Crystal	Symmetry	Case	Theory	Result
NiAs-type AlP	P63/mmc	Si substituting for P, 4.17% Si	r²SCAN	a-axis lattice constant 3.614 angstrom; c-axis length 5.688 angstrom; average bond length at the dopant site (6 nearest neighbors) 2.568 angstrom; ΔV_atom/V_atom 0.591 %
Ti2Al5	I4/mmm	Ta atom occupying a Ti lattice site (TaTi), substituted fraction x = 1/10	r²SCAN	a-axis lattice constant 2.832 angstrom; c-axis length 28.29 angstrom; average bond length at the dopant site (12 nearest neighbors) 2.870 angstrom; ΔV_atom/V_atom 0.153 %
Cd2Zn6S5Te3	P3m1	Al atom occupying a Zn lattice site (AlZn) (site 5 of 6), substituted fraction x = 1/18	r²SCAN	a-axis lattice constant 4.080 angstrom; c-axis length 27.14 angstrom; average bond length at the dopant site (4 nearest neighbors) 2.509 angstrom; ΔV_atom/V_atom 0.892 %
CaBe2Ge2-type ThCo2P2	-	Sb atom occupying a P lattice site (SbP) (4-fold site), substituted fraction x = 1/12	r²SCAN	a-axis lattice constant 4.064 angstrom; c-axis length 9.110 angstrom; average bond length at the dopant site (4 nearest neighbors) 2.413 angstrom; ΔV_atom/V_atom 2.534 %
YHfCo4	F-43m	-	r²SCAN	a-axis lattice constant 7.016 angstrom
Sc10In3Sb3	P-62m	-	r²SCAN	a-axis lattice constant 8.415 angstrom; c-axis length 6.087 angstrom
TiNb2N3	P-6m2	H atom occupying a N lattice site (HN) (site 2 of 3), 5.56% H doping	r²SCAN	a-axis lattice constant 2.965 angstrom; c-axis length 16.23 angstrom; average bond length at the dopant site (6 nearest neighbors) 2.207 angstrom; ΔV_atom/V_atom -0.005 %
NiAl2O4	I41/amd	Rh atom occupying an Al lattice site (RhAl), substituted fraction x = 1/8	GGA-PBEsol	a-axis lattice constant 5.736 angstrom; c-axis length 8.106 angstrom; average bond length at the dopant site (6 nearest neighbors) 2.038 angstrom; ΔV_atom/V_atom 1.481 %
La2Pd2Zn	C2/m	-	GGA-PBEsol	a-axis lattice constant 7.259 angstrom; unit-cell edge length b 8.561 angstrom; c-axis length 4.530 angstrom; volumetric mass density 8.385 g cm⁻³; mean nearest-neighbor separation 2.802 angstrom; average distance d_avg from Pd to the 10 nearest atoms 2.959 angstrom
Sr3Pd7In2	C2/m	-	r²SCAN	a-axis lattice constant 9.950 angstrom; unit-cell edge length b 5.745 angstrom; c-axis length 9.318 angstrom
Rb3FeO3	C2/m	-	HSE	a-axis lattice constant 7.426 angstrom; unit-cell edge length b 11.61 angstrom; c-axis length 6.829 angstrom
Cu3AsS2Se2	Fmm2	-	r²SCAN	a-axis lattice constant 7.575 angstrom; unit-cell edge length b 7.705 angstrom; c-axis length 10.80 angstrom; volumetric mass density 5.138 g cm⁻³; mean nearest-neighbor separation 2.303 angstrom; average distance d_avg from As to the 4 nearest atoms 2.356 angstrom
Ru4NiSi5	C2/m	-	r²SCAN	a-axis lattice constant 12.12 angstrom; unit-cell edge length b 4.122 angstrom; c-axis length 5.042 angstrom; volumetric mass density 8.232 g cm⁻³; mean nearest-neighbor separation 2.473 angstrom; conventional unit cell angle β 105.0 °
Nb3ZnMg2	P4/mmm	-	r²SCAN	a-axis lattice constant 2.817 angstrom; c-axis length 13.55 angstrom; volumetric mass density 6.060 g cm⁻³; mean nearest-neighbor separation 2.807 angstrom; average distance d_avg from Mg to the 12 nearest atoms 3.023 angstrom
wurtzite-stannite Cu2CdGeS4	Pmn21	Au substituting for Cd, 12.5% Au	r²SCAN	a-axis lattice constant 7.684 angstrom; unit-cell edge length b 6.523 angstrom; c-axis length 6.292 angstrom; average bond length at the dopant site (4 nearest neighbors) 2.507 angstrom; ΔV_atom/V_atom -0.411 %
ordered PbS0.75Te0.25	Cm	Sb atom occupying a Pb lattice site (SbPb) (site 2 of 3), 5% Sb doping	r2SCAN+rVV10	a-axis lattice constant 8.711 angstrom; unit-cell edge length b 8.692 angstrom; c-axis length 7.571 angstrom; average bond length at the dopant site (6 nearest neighbors) 2.993 angstrom; ΔV_atom/V_atom -0.296 %